Simulation summary

Calculations on PdPt7GeSi7 (space group P1) with GGA-PBEsol yield an average volume per atom of 15.0 Å³/atom. With PET-MAD-S 1.6 (machine-learned potential), we obtain for IrCuAl4 (space group I422) an average volume per atom of 15.1 Å³/atom. Calculations on CuTaO3 (space group R-3c) with PET-OMat-S (machine-learned potential) yield an average volume per atom of 11.3 Å³/atom. With r2SCAN meta-GGA, we obtain for ordered GaAs0.4Sb0.6 (space group Imm2) an average volume per atom of 26.3 Å³/atom.